Calculated properties

atomic F adsorbed on hydroxylated wurtzite ZnO(10-10), with 3.0 terminal OH, 3.0 bridging OH and 3.0 H2O per nm², coverage 0.75 per nm² | r2SCAN+rVV10 (remark: a self-trapped state could be lower; the gap nearly closes, so it's sensitive to the cell and method) | shortest bond length between an F atom of the adsorbate and an Zn atom of the surface 1.99 Å